First-principles data

[r2SCAN molecular dynamics] clean Si(100)-p(2×2) buckled-dimer surface after addition of 10.2 F atoms per nm², recoil ejection of SiF2 from the surface, SiF2 recoiling as a unit along the outward normal, bound to the surface by 2 Si–Si bonds, its Si initially 1.49 Å below the uppermost atom, 1.18 nm² supercell at 0 K (remark: not checked against measurements): outward E_kin of SiF2 after escape (estimate for 5.413 eV recoil) = 0.40 eV